DFT results

Si, substitutional nickel impurity, charge -2, spin 1, about C3v symmetry, nucleus: Si with 1 Ni at 2.26 Å and 3 Si at 2.35 to 2.37 Å, 2.26 Å from the atom with the most spin, mean of 3 alike by DD-PBE0 on HSE06 geometries (remark: the isotropic part lacks core polarization) → isotropic ²⁹Si hyperfine coupling a -72.3 MHz, axial ²⁹Si hyperfine coupling b (A∥ = a + 2b) -7.48 MHz
beta-Si3N4 (P6_3/m, #176), nitrogen-on-silicon antisite, charge +2, spin 1/2, about Cs symmetry, nucleus: Si with 4 N at 1.72 to 1.73 Å, 1.72 Å from the atom with the most spin, the lower in isotropic coupling's size of 2 such by r²SCAN on HSE06 geometries (remark: the isotropic part lacks core polarization) → isotropic ²⁹Si hyperfine coupling a 30.9 MHz, axial ²⁹Si hyperfine coupling b (A∥ = a + 2b) 0.69 MHz
4H-SiC (P63mc), P on Si's site next to a vacancy of Si, 4H polytype, charge -1, spin 1, on the hexagonal site of Si and the quasi-cubic site of Si, about Cs symmetry, nucleus: Si with 4 C at 1.83 to 1.90 Å, 1.83 Å from the atom with the most spin, mean of 2 alike by HSE06 (remark: the isotropic part lacks core polarization) → isotropic ²⁹Si hyperfine coupling a 14.9 MHz, axial ²⁹Si hyperfine coupling b (A∥ = a + 2b) 0.25 MHz
low quartz (SiO2), nitrogen dopant on an oxygen site, charge +1, spin 1, about C1 symmetry, nucleus: Si with 3 O at 1.58 to 1.59 Å and 1 N at 1.81 Å, 1.81 Å from the atom with the most spin by r²SCAN on HSE06 geometries (remark: HSE06, which gave the structure, may spread the hole too far; the isotropic part lacks core polarization) → isotropic ²⁹Si hyperfine coupling a 24.6 MHz, axial ²⁹Si hyperfine coupling b (A∥ = a + 2b) -0.18 MHz
zincblende Si0.5Ge0.5, interstitial carbon atom, an ordered alloy, charge +1, spin 1/2, about C2v symmetry, nucleus: Si with 1 C at 1.84 Å and 3 Ge at 2.38 to 2.52 Å, 1.84 Å from the atom with the most spin, mean of 2 alike by r²SCAN on HSE06 geometries (remark: sensitive to the k-mesh; rough, as it's sensitive to the k-mesh; the isotropic part lacks core polarization) → isotropic ²⁹Si hyperfine coupling a 29.8 MHz, axial ²⁹Si hyperfine coupling b (A∥ = a + 2b) -0.79 MHz
Si2N2O (Cmc21), vacancy of Si, charge -1, spin 1/2, about C1 symmetry, nucleus: Si with 1 O at 1.63 Å and 3 N at 1.72 to 1.73 Å, 3.7 Å from the atom with the most spin by PBEsol on HSE06 geometries (remark: this charge is never the stable one; the isotropic part lacks core polarization) → isotropic ²⁹Si hyperfine coupling a 1.84 MHz, axial ²⁹Si hyperfine coupling b (A∥ = a + 2b) 0.23 MHz